Calculated properties

Q: What does the study of a defect (r2SCAN+rVV10, against HSE06's band edges) give for the silver interstitial in MgCd<sub>2</sub>Te<sub>3</sub> in Cc, no. 9?
A: The defect's formation energy in mid-gap, under the growth that favours it is 0.84 eV and the interstitial's formation energy in mid-gap, from its element is 0.84 eV.

Task: estimate the the study of a defect (r2SCAN, against HSE06's band edges) result for the sodium interstitial in InGa<sub>7</sub>As<sub>8</sub> in F-43m, no. 216.
Answer: defect's formation energy in mid-gap, under the growth that favours it 1.03 eV and interstitial's formation energy in mid-gap, from its element 0.33 eV

Task: estimate the the study of a defect (r2SCAN, against HSE06's band edges) result for oxygen-site nitrogen in La<sub>2</sub>O<sub>2</sub>(O<sub>2</sub>) in C2/m, no. 12.
Answer: defect's formation energy in mid-gap, under the growth that favours it 3.38 eV and defect's formation energy in mid-gap on its cheapest site, under the growth that favours it 3.38 eV

Task: estimate the the study of a defect (r2SCAN+rVV10, against HSE06's band edges) result for copper-site vanadium in Cu<sub>2</sub>CdGeTe<sub>3</sub>Se in Cm, no. 8.
Answer: defect's formation energy in mid-gap, under the growth that favours it 1.78 eV

Q: What does the study of a defect (r2SCAN, against HSE06's band edges) give for tantalum-site molybdenum in Bi<sub>7</sub>Ta<sub>3</sub>O<sub>18</sub> in C2/m, no. 12?
A: The defect's formation energy in mid-gap, under the growth that favours it is 0.19 eV.

Task: estimate the the study of a defect (r2SCAN, against HSE06's band edges) result for interstitial Li in BaCa6O(PO4)4 in R-3m.
Answer: defect's formation energy in mid-gap, under the growth that favours it 0.72 eV and interstitial's formation energy in mid-gap, from its element -0.44 eV

Task: estimate the the study of a defect (r2SCAN, against HSE06's band edges) result for the hydrogen interstitial in α-niobium dioxide in I4<sub>1</sub>/a, no. 88.
Answer: defect's formation energy in mid-gap, under the growth that favours it 1.49 eV

Q: What does the study of a defect (r2SCAN, against HSE06's band edges) give for Na on Zn's site in BeZnSi2As4 in I-4?
A: The defect's formation energy in mid-gap, under the growth that favours it is 1.51 eV and the defect's formation energy in mid-gap on its cheapest site, under the growth that favours it is 1.51 eV.

Q: What does the study of a defect (r2SCAN, against HSE06's band edges) give for the fluorine interstitial in Al<sub>5</sub>C<sub>3</sub>N in P6<sub>3</sub>/mmc, no. 194?
A: The defect's formation energy in mid-gap, under the growth that favours it is 3.27 eV and the interstitial's formation energy in mid-gap, from its element is -1.76 eV.

Q: What does the study of a defect (r2SCAN+rVV10, against HSE06's band edges) give for aluminum-site zinc in Al<sub>2</sub>SbAs in I-42d, no. 122?
A: The defect's formation energy in mid-gap, under the growth that favours it is 0.15 eV.

Q: What does the study of a defect (r2SCAN, against HSE06's band edges) give for the zinc interstitial in AgPS in Pnma, no. 62?
A: The defect's formation energy in mid-gap, under the growth that favours it is 2.95 eV and the interstitial's formation energy in mid-gap, from its element is 1.50 eV.

Task: estimate the the study of a defect (r2SCAN+rVV10, against HSE06's band edges) result for the hydrogen interstitial in Ag<sub>2</sub>CdSnSe<sub>3</sub>S in Cm, no. 8.
Answer: defect's formation energy in mid-gap, under the growth that favours it 1.04 eV

Q: What does the study of a defect (r2SCAN, against HSE06's band edges) give for beryllium-site silver in beryllium telluride in F-43m, no. 216?
A: The defect's formation energy in mid-gap, under the growth that favours it is 0.28 eV.

Q: What does the study of a defect (r2SCAN+rVV10, against HSE06's band edges) give for Ge on Te's site in Cd4Te3Se in P-43m?
A: The defect's formation energy in mid-gap, under the growth that favours it is 2.03 eV.

Q: What does the study of a defect (r2SCAN, against HSE06's band edges, with one trapped carrier's self-interaction removed) give for zinc-site sodium in orthorhombic zinc tin nitride in Pna2<sub>1</sub>, no. 33?
A: The defect's formation energy in mid-gap, under the growth that favours it is 3.23 eV and the defect's formation energy in mid-gap on its cheapest site, under the growth that favours it is 3.23 eV.

Q: What does the study of a defect (r2SCAN, against HSE06's band edges) give for tin-site aluminum in Be<sub>2</sub>Sn<sub>2</sub>AsP<sub>3</sub> in C2, no. 5?
A: The defect's formation energy in mid-gap, under the growth that favours it is 0.09 eV and the defect's formation energy in mid-gap on its cheapest site, under the growth that favours it is 0.09 eV.